Simulation summary

1L-Bi₂Te₂S/1L-ZrS₃ by HSE06 with a spin-orbit shift => theoretical bandgap of the bottom layer 2.013 eV, theoretical bandgap of the top layer 0.576 eV
1L-BiOBr/1L-In2Se3-tet by HSE06 with a spin-orbit shift => theoretical bandgap of the bottom layer 1.504 eV, theoretical bandgap of the top layer 3.008 eV
1L-WS₂/1L-BiTeCl by HSE06 with a spin-orbit shift (remark: unreliable, as it has next to no gap) => theoretical bandgap of the bottom layer 1.337 eV, theoretical bandgap of the top layer 2.044 eV
BiITe on WS2 by HSE06 with a spin-orbit shift => theoretical bandgap of the bottom layer 2.044 eV, theoretical bandgap of the top layer 0.974 eV